DFT results

Co13Ga3 (Amm2)
functional: r2SCAN
minimum Co–Co interatomic distance: 2.45 angstrom
closest Co–Ga contact distance: 2.46 angstrom

YMg₂Pd₄Sn (R3̄m, #166)
functional: r2SCAN
DOS at EF with SOC: 0.27 per eV per atom

NaPb₂LaI₈ (P2/m, #10)
functional: r²SCAN+rVV10
ΔEf: -1.1 eV per atom

Cs₂CuRuCl₆ (P3̄m1, #164)
functional: HSE06
calculated minimum vertical gap between the valence and conduction bands: 1.56 eV